Calculated properties

Calculations on the Σ5 (310)[001] symmetric tilt grain boundary in fluorite NiSi2 with PBEsol (remark: not checked against measurements) yield a σ_GB (grain boundary energy) of 0.838 J/m^2.
With optB88-vdW//r2SCAN+rVV10, we obtain for the reaction Hf(NEtMe)4 → C12H31HfN4* + H* (by C-H scission; Hf(NEtMe)4 = tetrakis(ethylmethylamido)hafnium) at a full inhibitor layer of trimethoxy(propyl)silane (bound by Si(nPr)(OMe)3 → SiC6H15O3* + ½ H2; 1.9 per nm²) on clean Ru(0001) (1.57 nm² cell) (remark: not checked against measurements; an unconfirmed saddle; the inhibitors move aside, over an unknown barrier) a ΔE_TS (vs. separated reactants) of 0.23 eV, an activation barrier from the adsorbed state of 1.39 eV and an increase in TS energy caused by the inhibitor, relative to the uninhibited surface, each at its best site of 2.86 eV.
With RPBE on r2SCAN+rVV10 geometries, we obtain for single Sc atom on defective monolayer h-BN (free-standing, 4-atom vacancy: one B and its three first neighbours) (remark: the same calculation in r2SCAN+rVV10 missed its lab check) an E_ads at the most favorable site, referenced to the isolated atom, positive for binding of 2.27 eV and a ΔE_min (ref. adatom on pristine sheet) of -2.34 eV.
Calculations on Mg cluster with 2 atoms on Cu(111) (lowest flat-lying form) with r2SCAN+rVV10 yield a smallest Mg-Mg separation within the cluster of 3.21 Å, a shortest adsorbate–Cu(surface) distance of 2.55 Å, a Q_Bader of the cluster of 2.03 e, a net Hirshfeld spin moment of the cluster of 0.0 μB and an adhesion energy of the cluster to the support, without cluster relaxation energy (positive = attractive) of 3.83 eV.
With r2SCAN ΔSCF on r2SCAN+rVV10 geometries, we obtain for a surface W atom (bonded to H and 10 W; level with the adsorbate-free surface's top heavy atom; one of 3 alike) beside adsorbed atomic H on clean W(110) (coverage 0.88 per nm²) (remark: its lab check passed, but had no case like this) a W 4f7/2 core-level binding energy (CLBE, Fermi-level reference, aligned to one measured peak) of 31.23 eV, an E_B(W 4f7/2) − E_B(substrate W 4f7/2) of -0.16 eV, a W 4f7/2 core-level shift excluding final-state screening, relative to the same line of the substrate of 0.02 eV and a final-state contribution to the W 4f7/2 core-level shift relative to the substrate peak of -0.18 eV.
Calculations on a Zn atom (bonded to 5 O at 1.97 to 2.48 Å) in amorphous In-Ga-Zn-O (In:Ga:Zn = 2:1:3) (defect-free, quenched sample 2) with r2SCAN (remark: such values missed their lab check; a learned potential made the glass) yield a ⁶⁷Zn C_Q of 16.1 MHz and an EFG asymmetry parameter η of 0.32.
With r2SCAN+rVV10, we obtain for the removal of one surface atom as GeBr(g) on initially bare Ge(100), with buckled dimers (p(2×2)), after adsorbing 3.1 HBr per nm² (1.28 nm² cell) (remark: not checked against measurements; an upper bound) an energy of removal at the most favourable site found, using surface ligands where any are needed of 5.14 eV.
Calculations on [LaF(H2O)8]²⁺(aq) + F⁻(aq) ⇌ [LaF2(H2O)6]⁺(aq) + 2 H2O with PBE0-D3(BJ)/SMD//B3LYP-D4 with no outer waters (remark: the same calculation in ωB97M-V/SMD missed its lab check; the method's mean absolute error on like measurements is 8.8 log units) yield a decadic logarithm of the complexation constant at 25 °C of 14.6.
With r2SCAN+rVV10, we obtain for a short-circuited capacitor of tetragonal P4mm PbTiO3(001) with Rh-terminated RhAl(001) electrodes (17 cation planes thick, ending in PbO, CsCl-type RhAl strained to fit the film, abrupt single-domain model, planes counted from the interface that the polarization points away from) (remark: not checked against measurements; the electrode is strained by up to 7.8%) a mean Bader charge per cation in cation plane 1 of 1.38 e, a mean Bader charge per cation in cation plane 2 of 2.29 e, a mean Bader charge per cation in cation plane 3 of 1.43 e, a mean Bader charge per cation in cation plane 4 of 2.29 e, a mean Bader charge per cation in cation plane 5 of 1.43 e and a mean Bader charge per cation in cation plane 6 of 2.29 e.
With r2SCAN+rVV10, we obtain for wurtzite ZnO ((0001) film at -1% biaxial strain) a mean Zn charge state from Bader partitioning, positive for electron loss of 1.29 e and a mean O charge state from Bader partitioning, positive for electron loss of -1.29 e.
Calculations on a substitutional Cu impurity at the Al site in α-Al2O3 (charge -1, spin 1/2, about C1 symmetry, nucleus: O with 3 Al at 1.83 to 1.94 Å and 1 Cu at 1.92 Å, 1.92 Å from the atom with the most spin, mean of 2 alike) with r2SCAN on HSE06 geometries (remark: in a test radical the isotropic part was over 25% off the all-electron value) yield a ¹⁷O isotropic hyperfine coupling constant of -47.7 MHz and a uniaxial hyperfine constant b of the oxygen-17 nucleus (A∥ = a + 2b) of -15.8 MHz.
Calculations on Al cluster with 3 atoms on Mo(110) (lowest form found, unreacted with the surface) with PBEsol (remark: the same calculation in r2SCAN+rVV10 missed its lab check; a cluster changed between flat and heaped in this method) yield a cluster binding energy per atom vs. separated adatoms on the surface (positive = bound) of 0.24 eV, a reaction energy for cluster(N) → cluster(N−1) + isolated adatom, all adsorbed of 0.37 eV, an energy per metal atom referenced to the bulk phase of the metal of -0.65 eV and a binding energy per atom relative to free atoms (positive = bound) of 4.46 eV.
With r2SCAN + a Boltzmann size-effect model, we obtain for C15 Al2Sc [Fd-3m] ((001) top surface, current along [110], single crystal with fully diffuse surfaces) (remark: not checked against measurements; its bulk resistivity comes from a calculation that missed its lab check) a 295 K resistivity of a 5 nm-thick film of 27.3 μΩ cm, a 295 K resistivity of a 10 nm-thick film of 22.0 μΩ cm and a 295 K resistivity of a 20 nm-thick film of 18.9 μΩ cm.
With LDA on rescaled PBEsol geometries, we obtain for the (201) surface of TiN [Fm-3m] (unreconstructed, vicinal to (100)) (remark: not checked against measurements) a surface energy per unit area of 2.55 J/m^2.
With r2SCAN on r2SCAN+rVV10 geometries, we obtain for an N atom (in C2H6N; bonded to 2 C, and to Si of the surface; N-C 1.46 Å, N-surface Si 1.71 Å) of reacted Sn(NMe2)4 (split into C4H12Cl2N2Sn (with Cl2 from the slab, with no bond to the surface) and 2 × C2H6N (on Si)) on Cl/Si(100)-(2×1) (1 ML, one Cl per dimer atom) (coverage 0.85 per nm²) (remark: other products may be lower) a Q_Bader of N (ground state) of -1.59 e, a QTAIM charge of N in the presence of the core hole, including the hole's charge of -1.36 e and a screening electrons gained by the adsorbate with the core hole (Bader count, which overstates charge transfer) of 0.26.
Calculations on an adatom of Ti on free-standing monolayer MoS2 (2H) under 4% biaxial tension with rev-vdW-DF2 (remark: such values missed their lab check) yield a (+1/+2) CTL above the VBM of -0.34 eV, a (+1/+2) CTL below the CBM of 1.24 eV, an absolute (+2/+1) transition level (vacuum level = 0) of -6.28 eV, a (0/+1) CTL above the VBM of -0.23 eV, a donor ionization energy (0/+1) of 1.13 eV and an absolute (+1/0) transition level (vacuum level = 0) of -6.16 eV.
With HSE06 at r2SCAN's lattice, we obtain for a substitutional C impurity at the O site neighboring a substitutional C impurity at the O site in baddeleyite (ZrO2) (charge +4, at a 3-fold site of O, C1 symmetry, local vibrational mode: the 3rd highest of 3) (remark: its lab check passed, but had no case like this) a harmonic frequency of 980 cm⁻¹.
With r2SCAN, we obtain for a vacant C site neighboring a vacant C site in 4H-SiC (in its lowest form at each charge) (remark: not checked against measurements) a (+1/+2) CTL above the VBM of 0.93 eV, a d(E_T − E_V)/dp, +2/+1 level of -6 meV/GPa and a pressure coefficient of the depth of the (+2/+1) charge transition level below the conduction band edge of 8 meV/GPa.
Calculations on ZrIn2 [I4_1/amd, tetragonal] (r2SCAN structure) with r2SCAN + Boltzmann transport with a constant mean free path (remark: this method missed its lab check; a component's sign depends on the scattering that is assumed) yield a normal Hall coefficient at 295 K (low field along a, negative for n-type conduction) of 2.56 ×10⁻¹⁰ m³/C, a normal Hall coefficient at 295 K in a weak magnetic field parallel to c (negative for n-type conduction) of 2.60 ×10⁻¹⁰ m³/C and an orientation-averaged normal Hall coefficient at 295 K (low field, negative for n-type conduction) of 2.57 ×10⁻¹⁰ m³/C.
Calculations on the surface reaction CH3N(CH3)CHCHN(CH3)CH3* → CH3N(CH2)CHCHN(CH3)CH3* + H* on the Ni-terminated δ-Ni2Si(100) surface (axes b < a < c) with RPBE//rev-vdW-DF2 yield a transition-state energy relative to the adsorbed reactant of 0.80 eV and an E_TS relative to the gas-phase reactant of 0.11 eV.
Calculations on interstitial Ag diffusion in monoclinic Ga2O3 (path: the lowest for long-range travel along one line, charge +1) with HSE06 (remark: not checked against measurements) yield a lowest principal value of the migration dipole tensor, P_saddle − ⟨P_ground⟩ with the ground state averaged over its orientations (positive when it dilates the lattice) of -1.8 eV, a middle eigenvalue of ΔP = P_saddle − ⟨P_ground state⟩, with ⟨ ⟩ the average over orientations (positive for lattice expansion) of 0.2 eV and a max. principal value of the migration dipole tensor, transition state minus orientational average of the ground state (> 0 for expansion) of 0.3 eV.
Calculations on a Zn atom (neighbours O at 1.96, 2.00 and 2.09 Å; H at 1.64 Å; nearest metal Zn at 2.81 Å; 1.64 Å from the defect) at an O vacancy holding one H (charge 0; as H on metal; the missing O was bonded to 1 In and 2 Zn; nearest metals Zn at 1.8 Å, Zn at 1.8 Å, In at 2.6 Å, Ga at 3.3 Å and Ga at 3.7 Å) in amorphous In-Ga-Zn oxide (In:Ga:Zn = 1:2:1) with HSE06 on r2SCAN geometries (remark: not checked against measurements; a learned potential made the glass; the isotropic part lacks core polarization; this form is never the stable one in HSE06) yield an A_iso(⁶⁷Zn) of 42.5 MHz, a smallest-magnitude ⁶⁷Zn A-tensor principal component of 40.8 MHz, a principal ⁶⁷Zn HFCC (middle in magnitude) of 41.0 MHz and a ⁶⁷Zn HFC tensor principal value of greatest magnitude of 45.6 MHz.
Calculations on a freestanding (001)-oriented HfO2 thin film 6 cation layers thick, cut from the ferroelectric orthorhombic Pca2_1 phase (polar axis c, at +1.5% biaxial strain, with 1 × (OH⁻ added on the positive face and H⁺ added on the negative face) per 27 Å² cell) with r2SCAN+rVV10 (remark: not checked against measurements; rough, as the bare film leaves this phase) yield a reaction energy ΔE per +/− charge pair deposited on the surfaces of the adsorbate-free slab, with H2O as reactant (negative if downhill) of -1.221 eV.
With rev-vdW-DF2 on r2SCAN+rVV10 geometries, we obtain for one CO molecule in B/P co-doped amorphous silica (3 B and 2 P per 14 Si, Si28B6P4O75 supercell) (at one cell's bottleneck, in a ring of 7 Si, 2 B and 9 O atoms, centred 2.34 Å from the nearest atom of the undisturbed glass, closest contact C to O 2.61 Å) (remark: not checked against measurements; the glass is a bond-switching model) a permeation energy barrier ΔE_perm (top of the easiest pathway through the glass, with the free gas as zero) of 0.51 eV and an overall diffusion barrier along the optimal minimum-energy path (MEP) through the glass, referenced to the lowest-energy site of 0.76 eV.
Calculations on the band of the Si-O stretch of OH bonded to Si (mixed with the motion of the slab's own bonds; the higher in wavenumber of 2 such; 3 modes per cell) on NH2/OH/NH-terminated amorphous Si2N2O (1.7, 3.4 and 3.4 groups/nm², respectively) (1.2 nm² cell) with rev-vdW-DF2 (remark: such values missed their lab check in r2SCAN+rVV10; one small patch, and a learned potential made the glass) yield an intensity-weighted average harmonic wavenumber of 938 cm⁻¹.
Calculations on the gas-phase dissociative electron attachment e⁻ + TeH(OMe) → Te(OMe) + H⁻ with r2SCAN-D4//ωB97X-D3(BJ) (remark: not checked against measurements) yield a 0 K thermochemical limit for the reaction of 1.87 eV.
With r2SCAN, we obtain for an O atom (bonded to 2 Ga and 1 Zn; 2.92 Å from the defect) at interstitial H (charge -1; as H on metal; nearest metals Ga at 1.6 Å, In at 2.4 Å, Zn at 2.9 Å, Ga at 2.9 Å and Ga at 3.0 Å) in amorphous In-Ga-Zn-O (In:Ga:Zn = 1:3:6) (remark: not checked against measurements; a learned potential made the glass; usually not the lowest form at this charge; without the cell's charged background, about 0.2 eV higher per unit of positive charge; with the core hole its sign may differ) an initial-state contribution to the O 1s binding energy shift from the average over O atoms in the defect-free film of 0.20 eV and an O 1s binding energy shift in the initial-state approximation, relative to the same atom without the defect of 0.13 eV.
Calculations on C in an interstitial position in 1T-HfS2 [P-3m1, trigonal] with r2SCAN+rVV10 with HSE06 band edges (remark: a lower state may be missing) yield a (+2/+4) CTL above the VBM of 0.44 eV and a (+2/+4) CTL below the CBM of 1.42 eV.
Calculations on NiSi [Pnma, orthorhombic] (MnP-type structure, axes b < a < c, in uniaxial strain normal to (100), lateral lattice held) with r2SCAN yield a smallest Christoffel matrix eigenvalue ρv² over all directions at 18% tensile strain of 10.3 GPa.
Calculations on Be in an interstitial position in wurtzite GaN (in the lowest form on its migration path) with HSE06 (remark: a rival form or path lies close; not checked against measurements) yield a lowest diagonal component of the elastic dipole tensor in its principal axes, for charge state +2 and a Fermi level at the valence band edge (positive if it swells the crystal) of 8.4 eV, a P_2 (principal elastic dipole components ordered P_1 ≤ P_2 ≤ P_3, positive = expansive), q = +2, E_F = E_VBM of 8.4 eV and a P_max(q = +2, E_F = E_VBM), largest eigenvalue of the elastic dipole tensor (positive = expansion) of 9.6 eV.
Calculations on Ta(N(CH3)2)5 adsorbed on N-terminated ε-TaN(10-11) with optB88-vdW//rev-vdW-DF2 (remark: the same calculation in rev-vdW-DF2 missed its lab check on binding energies; some starts fell apart, so it may be short-lived) yield an adsorption Gibbs free energy ΔG_ads(T, p) at T = 200 °C and p = 10 Pa, harmonic approximation of -0.93 eV, an adsorption Gibbs free energy ΔG_ads(T, p) at T = 300 °C and p = 10 Pa, harmonic approximation of -0.53 eV and an adsorption Gibbs free energy ΔG_ads(T, p) at T = 400 °C and p = 10 Pa, harmonic approximation of -0.15 eV.
Calculations on polar orthorhombic (Pca21) ZrO2 with Ge on 6.25% of the cation sites ((001) film at -1% biaxial strain, one quasi-random Zr30Ge2O64 cell, uniform polarization reversal with the polar and spacer layers swapping roles) with r2SCAN (remark: the same calculation in r2SCAN+rVV10 missed its lab check; real films switch at far lower fields) yield an E_c (intrinsic, max. path slope, forward) of 6.0 MV/cm and an intrinsic coercive field from max. dE/dP along the path, backward switching of 5.5 MV/cm.